Computed values

According to scalar-relativistic LDA, a single gas-phase pair of neutral Co and Pt atoms (collision: head-on, energy: CM frame, electronic state: lowest found) (remark: not checked against measurements; lacks spin-orbit coupling, which matters here) has a r_min at 1 eV of 1.634 Å, a r_min at 3 eV of 1.583 Å, a r_min at 10 eV of 1.466 Å, a r_min at 30 eV of 1.297 Å and a r_min at 100 eV of 1.071 Å.
At the scalar-relativistic PBE0 level, an isolated pair of neutral Ca and Os atoms (lowest electronic state found, head-on collision, by centre-of-mass energy) (remark: not checked against measurements) shows a r_min at 300 eV of 0.843 Å, a r_min at 1000 eV of 0.619 Å and a r_min at 3000 eV of 0.4395 Å.
According to scalar-relativistic r2SCAN, a single gas-phase pair of neutral H and Os atoms (collision: head-on, energy: CM frame, electronic state: lowest found) (remark: not checked against measurements) has a r_min at 300 eV of 0.3721 Å, a r_min at 1000 eV of 0.2238 Å and a r_min at 3000 eV of 0.1301 Å.
At the scalar-relativistic LDA level, an isolated pair of neutral Kr and Ir atoms (lowest electronic state found, head-on collision, by centre-of-mass energy) (remark: not checked against measurements; lacks spin-orbit coupling, which matters here) shows a r_min at 1 eV of 1.972 Å, a r_min at 3 eV of 1.851 Å, a r_min at 10 eV of 1.652 Å, a r_min at 30 eV of 1.431 Å and a r_min at 100 eV of 1.171 Å.
According to scalar-relativistic PBE0, a single gas-phase pair of neutral O and Te atoms (collision: head-on, energy: CM frame, electronic state: lowest found) (remark: not checked against measurements) has a r_min at 1000 eV of 0.4725 Å and a r_min at 3000 eV of 0.3052 Å.
According to scalar-relativistic CCSD(T), an isolated pair of neutral He and Kr atoms (lowest electronic state found, head-on collision, by centre-of-mass energy) (remark: the same calculation in r2SCAN missed its lab check on noble gases' repulsion below 80 eV; less sure, as one determinant describes the pair poorly) has a r_min at 30 eV of 0.948 Å.
According to scalar-relativistic r2SCAN, an isolated pair of neutral Zn and Mo atoms (lowest electronic state found, head-on collision, by centre-of-mass energy) (remark: not checked against measurements) has a r_min at 1000 eV of 0.609 Å and a r_min at 3000 eV of 0.4327 Å.
According to scalar-relativistic r2SCAN, a single gas-phase pair of neutral S and Xe atoms (collision: head-on, energy: CM frame, electronic state: lowest found) (remark: not checked against measurements) has a r_min at 1 eV of 2.159 Å, a r_min at 3 eV of 1.934 Å, a r_min at 10 eV of 1.685 Å, a r_min at 30 eV of 1.437 Å, a r_min at 100 eV of 1.135 Å and a r_min at 300 eV of 0.843 Å.
At the scalar-relativistic ωB97M-V level, a single gas-phase pair of neutral Na and Ge atoms (collision: head-on, energy: CM frame, electronic state: lowest found) (remark: not checked against measurements) shows a r_min at 1 eV of 1.943 Å, a r_min at 3 eV of 1.762 Å, a r_min at 10 eV of 1.451 Å, a r_min at 30 eV of 1.148 Å, a r_min at 100 eV of 0.881 Å and a r_min at 300 eV of 0.665 Å.
At the scalar-relativistic CCSD(T) level, a single gas-phase pair of neutral Zr and Ba atoms (collision: head-on, energy: CM frame, electronic state: lowest found) (remark: not checked against measurements; less sure, as one determinant describes the pair poorly) shows a r_min at 1 eV of 2.265 Å.
According to scalar-relativistic r2SCAN, a single gas-phase pair of neutral I and Ba atoms (collision: head-on, energy: CM frame, electronic state: lowest found) (remark: not checked against measurements) has a r_min at 1000 eV of 0.752 Å and a r_min at 3000 eV of 0.538 Å.
According to scalar-relativistic LDA, a single gas-phase pair of neutral W and Hg atoms (collision: head-on, energy: CM frame, electronic state: lowest found) (remark: not checked against measurements; lacks spin-orbit coupling, which matters here) has a r_min at 1 eV of 2.182 Å, a r_min at 3 eV of 2.038 Å, a r_min at 10 eV of 1.798 Å, a r_min at 30 eV of 1.546 Å and a r_min at 100 eV of 1.261 Å.
According to scalar-relativistic ωB97M-V, a single gas-phase pair of neutral B and Tc atoms (collision: head-on, energy: CM frame, electronic state: lowest found) (remark: not checked against measurements) has a r_min at 1000 eV of 0.3798 Å and a r_min at 3000 eV of 0.2383 Å.
At the scalar-relativistic LDA level, an isolated pair of neutral Mg and Pt atoms (lowest electronic state found, head-on collision, by centre-of-mass energy) (remark: not checked against measurements) shows a r_min at 300 eV of 0.780 Å, a r_min at 1000 eV of 0.552 Å and a r_min at 3000 eV of 0.3821 Å.
At the scalar-relativistic LDA level, an isolated pair of neutral B and Mo atoms (lowest electronic state found, head-on collision, by centre-of-mass energy) (remark: not checked against measurements) shows a r_min at 1000 eV of 0.3782 Å and a r_min at 3000 eV of 0.2356 Å.
At the scalar-relativistic Hartree-Fock level, a single gas-phase pair of neutral Ar and La atoms (collision: head-on, energy: CM frame, electronic state: lowest found) (remark: not checked against measurements) shows a r_min at 1000 eV of 0.600 Å and a r_min at 3000 eV of 0.4101 Å.